Calculated properties

transition-state theory on rev-vdW-DF2//r²SCAN+rVV10 run on W(110) (clean surface), reaction MoCl5 → MoCl4* + Cl* at a full inhibitor layer of methanethiol (bound by MeSH → CH3S* + ½ H2; 8.1 per nm²), less one molecule per cell,, 1.48 nm² surface unit cell, gas-phase pressure of 10 Pa (remark: not checked against measurements; a product has no bond to the surface, and might desorb; each molecule is taken to wait as the bound ion; the adsorbed precursor is ionized, so this holds only at about one per cell; the product can fall back, so it assumes a further step that takes 1 s; the reference layer relaxed to a lower form; with estimated vibrations) finished: lg(r_net / s⁻¹) per site, competing pathways excluded, T = 250 °C = -8.1, lg(r_net / s⁻¹) per site, competing pathways excluded, T = 400 °C = -6.5, lg(r_net / s⁻¹) per site, competing pathways excluded, T = 550 °C = -6.7
transition-state theory on rev-vdW-DF2//r²SCAN+rVV10 run on non-crystalline Si3N4 with 4.3 surface NH2 and 4.3 surface NH per square nanometer, reaction RuCpEt(CO)2 → RuC9H10O2* (in which the surface's Si-N bond parts; RuCpEt(CO)2 = dicarbonyl(cyclopentadienyl)(ethyl)ruthenium) at a full inhibitor layer of acetic acid (bound by AcOH + NH2* → C2H3O2* + NH3; 4.3 per nm²), less one molecule per cell,, 1.16 nm² surface unit cell, gas-phase pressure of 10 Pa (remark: not checked against measurements; its edge-sharing tetrahedra may be unusually reactive; one patch of a glass that a learned potential made; the product can fall back, so it assumes a further step that takes 1 s; the slab has a lower form; with estimated vibrations) finished: lg(r_net / s⁻¹) per site, competing pathways excluded, T = 150 °C = -12.4, lg(r_net / s⁻¹) per site, competing pathways excluded, T = 250 °C = -10.9, lg(r_net / s⁻¹) per site, competing pathways excluded, T = 350 °C = -11.4
transition-state theory on rev-vdW-DF2//r²SCAN+rVV10 run on non-crystalline SiO2 with 4.1 surface OH groups per square nanometer, reaction C6H15OSi* + H* → C6H16OSi at a full inhibitor layer of (tert-butyl)(dimethylamino)dimethylsilane (bound by SiMe2(tBu)(NMe2) + H* → SiC6H15* + C2H7N; 2.1 per nm²), 1.45 nm² supercell (remark: r2SCAN+rVV10 missed its lab check on layers' densities and losses; one patch of a glass that a learned potential made; the adsorbed product is no minimum; the loss may only thin the layer; the products lie above the transition state; the slab has a lower form) finished: lg(r_net / s⁻¹) per site, competing pathways excluded, T = 150 °C = -5.1, lg(r_net / s⁻¹) per site, competing pathways excluded, T = 250 °C = -0.4, lg(r_net / s⁻¹) per site, competing pathways excluded, T = 350 °C = 2.7, lg(r_net / s⁻¹) per site, competing pathways excluded, T = 450 °C = 4.5
transition-state theory on optB88-vdW//r²SCAN+rVV10 run on Ru(0001) (clean surface), reaction MoO2Cl2 → MoO2Cl* + Cl* at a full inhibitor layer of 3-hexyne (bound by hexyne → C6H9* + ½ H2; 3.2 per nm²), 1.57 nm² surface unit cell, gas-phase pressure of 10 Pa (remark: not checked against measurements; no saddle was found; the product can fall back, so it assumes a further step that takes 1 s; the products lie above the transition state; with estimated vibrations) finished: lg(r_net / s⁻¹) per site, competing pathways excluded, T = 250 °C = -16.1, lg(r_net / s⁻¹) per site, competing pathways excluded, T = 400 °C = -15.5, lg(r_net / s⁻¹) per site, competing pathways excluded, T = 550 °C = -15.1